First-principles data

formula & symmetry & functional & result \\
\hline
Ga$_4$MgCa$_5$ & P4/mmm & r2SCAN & absorption cross section per unit volume of a small sphere in water from 400 to 700 nm 27 μm²/μm³; absorption cross section per unit volume of a small sphere in water from 700 to 1350 nm 4.8 μm²/μm³ \\
Cs2TlBiF6 & Fm-3m & r2SCAN & elastic stiffness constant C$_{11}$ 67.8 GPa; elastic stiffness constant C$_{12}$ 15.2 GPa; elastic stiffness constant C$_{44}$ 4.4 GPa \\